When trigonal Sr3CaMg8 (space group P3m1, trigonal) is calculated with GGA-PBE, the excess enthalpy over a mechanical mixture of P63/mmc CaMg2 and P63/mmc SrMg2 is 2.373 meV/atom.